* V10CuAg (space group C2/m, monoclinic): DFT-r2SCAN (remark: doubtful: the cell and its end members may not have kept one structure) energy of mixing from V5Ag and V5Cu in the Cmmm structure 8.405 meV/atom